{"compound": "6-layer WS2 film with layer sequence AbA CaC AbA BcB AbA BcB", "system": "site letters run upward through the stack, cations lowercase and anions uppercase", "method": "r2SCAN+rVV10", "remark": "not checked against measurements", "absolute Γ-point VBM position (referenced to the vacuum above) [eV]": -5.343, "proportion of the valence-band-edge state localised in layer 1 from the bottom [%]": 1, "proportion of the valence-band-edge state localised in layer 2 from the bottom [%]": 8, "proportion of the valence-band-edge state localised in layer 3 from the bottom [%]": 25, "proportion of the valence-band-edge state localised in layer 4 from the bottom [%]": 38, "proportion of the valence-band-edge state localised in layer 5 from the bottom [%]": 23}
{"compound": "Janus WSSe homobilayer with atomic sequence Se-W-S-S-W-Se and stacking sequence AbA BcB from bottom to top", "system": "at 4 GPa vertical pressure, sites listed from the bottom up, capitals for anions", "method": "LDA", "remark": "not checked against measurements", "VB edge position relative to E_vac on the upper side [eV]": -4.443, "vacuum-aligned CBM (top-side vacuum reference) [eV]": -3.766}
{"compound": "anti-aligned MgBr2-on-ZrSe2 bilayer in the AbC BaC registry", "system": "stacking written from the bottom layer up, anion sites capitalized, lattice mismatch fully accommodated by strain", "method": "rev-vdW-DF2 with spin-orbit coupling", "remark": "not checked against measurements", "absolute Γ-point VBM position (referenced to the vacuum above) [eV]": -5.551, "proportion of the valence-band-edge state localised in layer 1 from the bottom [%]": 100, "proportion of the valence-band-edge state localised in layer 2 from the bottom [%]": 0.00, "M-valley conduction band edge E_c relative to the vacuum level on the upper side [eV]": -5.227, "contribution of layer 1 from the bottom to the conduction band minimum [%]": 100, "contribution of layer 2 from the bottom to the conduction band minimum [%]": 0.00}
{"compound": "ML PbTe (structure type: SnS)", "system": "structural relaxation initialized in a polar state", "method": "r2SCAN+rVV10", "remark": "not checked against measurements; it has no polar well", "VBM relative to the vacuum level above, at 0.83 of the Γ–X line measured from Γ [eV]": -4.673, "conduction band minimum relative to the vacuum above (at 0.89 of the way from Γ to X) [eV]": -3.158}
{"compound": "a parallel bilayer of CdCl2 on SnSe2 in AbC AbC stacking", "system": "sites lettered from the bottom, anions in capitals, strained to a common lattice", "method": "rev-vdW-DF2", "remark": "not checked against measurements", "VB edge position relative to E_vac on the upper side [eV]": -6.081, "vacuum-aligned CBM (top-side vacuum reference) [eV]": -5.368}
{"compound": "parallel bilayer of H-WTe2 on GaS in AbbA BcB stacking", "system": "stacking written from the bottom layer up, anion sites capitalized, lattice mismatch fully accommodated by strain", "method": "r2SCAN+rVV10", "remark": "not checked against measurements", "VBM at K relative to the vacuum level above [eV]": -4.900, "proportion of the valence-band-edge state localised in layer 1 from the bottom [%]": 0.00, "proportion of the valence-band-edge state localised in layer 2 from the bottom [%]": 100, "E_CBM(K) − E_vac (top side) [eV]": -3.791, "contribution of layer 1 from the bottom to the conduction band minimum [%]": 0.00, "contribution of layer 2 from the bottom to the conduction band minimum [%]": 100}
{"compound": "bilayer of WSiGeN4 (N-Si-N-W-N-Ge-N from the bottom) on MoSi2N4 in AbBcBbA CbBaBbC stacking", "system": "stacking written from the bottom layer up, anion sites capitalized, lattice mismatch fully accommodated by strain", "method": "rev-vdW-DF2 with spin-orbit coupling", "remark": "not checked against measurements", "E_VBM relative to the top-surface vacuum level, at k = Γ + 0.03(K − Γ) [eV]": -5.858, "proportion of the valence-band-edge state localised in layer 1 from the bottom [%]": 4, "proportion of the valence-band-edge state localised in layer 2 from the bottom [%]": 96, "E_CBM(K) − E_vac (top side) [eV]": -4.499, "contribution of layer 1 from the bottom to the conduction band minimum [%]": 100, "contribution of layer 2 from the bottom to the conduction band minimum [%]": 0.00}